Computed values

CoPt2 in No. 164 by r2SCAN => nearest-neighbour Co–Pt distance 2.61 Å
Ce2Cl2Ge in No. 164 by r²SCAN+rVV10 => ab-plane effective electron mass 0.41 m_e, electron effective mass along c 0.79 m_e
Au2PSr in No. 119 by r2SCAN => EFG tensor eigenvalue Vzz for Sr -0.29 ×10²¹ V/m², ηQ(Sr) 0.00, absolute value of the nuclear quadrupole coupling constant of strontium 2.17 MHz, highest NQR transition frequency for Sr 0.361 MHz, EFG tensor eigenvalue Vzz for P 1.47 ×10²¹ V/m², ηQ(P) 0.00
weberite-type La3O7Ta by r²SCAN+SOC => spin-splitting energy ΔE (VB) 0.00 meV, α (VB spin splitting) 0.00 eV Å, conduction-band spin splitting Δc 0.00 meV, spin-splitting coefficient α for conduction electrons 0.00 eV Å
argutite (GeO2) by r2SCAN => per-atom electron population of the occupied Ge(4s) states 0.6, occupied Ge 4s band center relative to the valence band maximum -8.55 eV, per-atom electron population of the occupied Ge(4p) states 1.0, occupied Ge 4p band center relative to the valence band maximum -5.33 eV, per-atom electron population of the occupied O(2p) states 5.0, occupied O 2p band center relative to the valence band maximum -3.41 eV
SeO2 in P41212 by r2SCAN => per-atom electron population of the occupied Se(4p) states 2.1, occupied Se 4p band center relative to the valence band maximum -4.99 eV, per-atom electron population of the occupied O(2p) states 4.7, occupied O 2p band center relative to the valence band maximum -2.86 eV
Au5Sn in No. 2 by r2SCAN => electronic density of states N(EF) with SO coupling 0.33 per eV per atom
C14H26Cl8Cu2N4O2 in No. 2 by r²SCAN+rVV10 => per-atom electron population of the occupied C(2p) states 2.7, occupied C 2p band center relative to the valence band maximum -5.60 eV, per-atom electron population of the occupied O(2p) states 5.0, occupied O 2p band center relative to the valence band maximum -5.37 eV, per-atom electron population of the occupied Cl(3p) states 5.6, occupied Cl 3p band center relative to the valence band maximum -1.68 eV
I3NaSr in No. 174 by r²SCAN+rVV10 => V/N 42.7 Å^3/atom
As2CaHf in No. 166 by r2SCAN => absolute value of the nuclear quadrupole coupling constant of hafnium 378 MHz, highest NQR transition frequency for Hf 81.1 MHz, EFG tensor eigenvalue Vzz for As -1.51 ×10²¹ V/m², ηQ(As) 0.00, absolute value of the nuclear quadrupole coupling constant of arsenic 11.4 MHz, highest NQR transition frequency for As 5.68 MHz
RhSr4 in No. 64 by r²SCAN+rVV10 => electronic density of states at the Fermi level N(EF) 0.69 per eV per atom
AuGaMn4N2 in No. 187 by r2SCAN => ρλ product along the least favorable axis 63.9 ×10⁻¹⁶ Ω m²
CFe2Ge2Y2 in No. 12 by r2SCAN => C11 197 GPa, C12 38.7 GPa, C13 58.3 GPa, C22 200 GPa, C23 105 GPa, C33 143 GPa
As2SeY3 in No. 164 by r2SCAN => electronic density of states at the Fermi level N(EF) 0.24 per eV per atom
La3OSb2 in No. 62 by r²SCAN+rVV10 => per-atom electron population of the occupied Sb(5p) states 3.8, antimony 5p band centre (filled states only, Fermi level at zero) -2.39 eV, per-atom electron population of the occupied O(2p) states 4.7, oxygen 2p band centre (filled states only, Fermi level at zero) -5.06 eV
Al2AuHf6 in No. 189 by r2SCAN => bulk modulus 128 GPa
F9K3Ni2Zn in No. 164 by r²SCAN+U => valence-band separation Ev1 − Ev2 within the VBM spin channel 0.00 eV
O5SiVZn in No. 2 by HSE06 => theoretical E_gap 2.79 eV
Ag3MgSr2Zn4 in No. 115 by r2SCAN => rigidity modulus 14.6 GPa, E-modulus 40.1 GPa, Poisson's ratio σ 0.37, mass density 5.91 g/cm3, bulk modulus of elasticity 50.6 GPa, universal anisotropy index A^U 0.60
RbAgBr6 in P-1 by r²SCAN+rVV10 => formation enthalpy -0.56 eV per atom
Ag2S in No. 129 by r²SCAN shifted to the HSE06 gap => n(E ⊥ c) at 589 nm 3.22, refractive index along the c axis at 589 nm 2.68 [expt.: Ag2S (P21/c): refractive index = 3.55 (at 589 nm), refractive index = 3.55 (at 589 nm, only one index listed)]
Hf3Pd4Ge2Si2 in Immm by r2SCAN => interband ε2 at 3 eV 15, interband ε2 at 5 eV 9.9
K3Nd2SbTe6 in C2/m by r²SCAN+rVV10 => ΔE(VB1–VB2) 0.07 eV
NbO7P2 in No. 29 by r2SCAN => nearest-neighbour P–O distance 1.50 Å, nearest-neighbour Nb–O distance 1.97 Å